Task: estimate the optB88-vdW result for ordered PbS0.5Se0.25Te0.25 (P2/m, #10) ((001) biaxial strain, ε = -1%).
Answer: strain energy E_s 1.321 meV atom⁻¹ and average in-plane stress (tensile positive) -0.715 GPa

Task: estimate the Tersoff (force field) result for Ge2Si (P3m1, #156) (uniaxial [11-20] strain of +0.75%).
Answer: strain energy E_s 0.550 meV atom⁻¹ and uniaxial stress (tension positive) 1.083 GPa